1. Sc3CuZn3Si2 (P-62m), (10-10) surface, 16.6 Å film: r2SCAN meta-GGA workfunction 3.4 eV
2. Mg4CuGa (C2/c, No. 15): r2SCAN meta-GGA density of electronic states g(E) within roughly 0.4 eV on either side of the Fermi level 0.366 states/eV per atom
3. Mg2PbF6 (P-31m, No. 162): DFT (PBEsol) volume per atom 14 Å3/atom
4. MoRh2Zn (P4/mmm), (110) surface, 3.9 Å film: TM density of electronic states g(E) within roughly 0.2 eV on either side of the Fermi level 1.200 states/eV per atom
5. TaWMo (I4mm, No. 107): PET-OMAD-S (machine-learned potential) E_form -0.1 eV per atom
6. Hf2NiSi2(010) surface (C2/m, No. 12), film thickness 3.8 Å: HSE06 hybrid DFT (remark: doubtful: it includes the strain energy of another functional's geometry) E_surf 2.5 J/m^2
7. Ni3Au2In2 (R-3m, No. 166), Ga atom occupying an In lattice site, x_Ga = 25%: r2SCAN meta-GGA cell length a 4.280 angstrom, cell length c 20.25 angstrom, ⟨d_NN⟩ (dopant site, 10-fold coordination) 2.667 angstrom, atomic volume change ΔΩ/Ω_0 -2.696 %
8. Hf3CN2 (P4/mmm, No. 123), Sn atom occupying a Hf lattice site (next to 2 C and 4 N), substitution level 1/24: r2SCAN meta-GGA (remark: doubtful) substitution energy 6.4 eV
9. LiSc2Ni (P4/mmm, No. 123): DFT (PBEsol) density of electronic states g(E) within roughly 0.4 eV on either side of the Fermi level 0.877 states/eV per atom
10. LiLaAg2P2, (10-10) film, about 15 Å thick (on the ordered crystal's own axes), with Au for the outermost Ag: mBEEF conduction band minimum below the vacuum level 3.3 eV
11. Ti3AgAl4 (P2/m): PET-MAD-S 1.6 (machine-learned potential) modulus of rigidity (Hill average) 52.32 GPa, Young's modulus (Voigt–Reuss–Hill average) 135.1 GPa, Poisson's ratio from the Hill-averaged bulk and shear moduli 0.291
12. RuRh4Pt7 (P-3m1, No. 164), Pd atom occupying a Rh lattice site (site 1 of 2), x_Pd = 25%: r2SCAN meta-GGA cell length a 2.750 angstrom, cell length c 26.96 angstrom, ⟨d_NN⟩ (dopant site, 12-fold coordination) 2.772 angstrom, atomic volume change ΔΩ/Ω_0 0.602 %
13. TaW2S3Se3 (Cm, No. 8), nanosheet, number of layers: 3: rVV10 density of electronic states g(E) within roughly 0.2 eV on either side of the Fermi level 0.364 states/eV per atom
14. AuCuF6(010) surface (P21/c, No. 14), film thickness 13.8 Å: HISS (remark: doubtful: it includes the strain energy of another functional's geometry) E_surf 0.0 J/m^2
15. NbW3Se7Te (P3m1, No. 156), neutral vacant W site (site 2 of 3), supercell size: 48 atoms: r2SCAN+rVV10 mean radial shift ⟨Δr⟩ of the defect's first neighbours (negative if inward) 0.011 angstrom, max. displacement of host atoms 0.324 angstrom
16. TaNbMo2 (P4/mmm), W substituting for Mo, 6.25% W: r2SCAN meta-GGA cell length a 3.217 angstrom, cell length c 6.440 angstrom, ⟨d_NN⟩ (dopant site, 8-fold coordination) 2.792 angstrom, atomic volume change ΔΩ/Ω_0 0.133 %